Calculated properties

r²SCAN run on K3Ho2ScO6 in C2/m finished: energy of formation = -3.04 eV/atom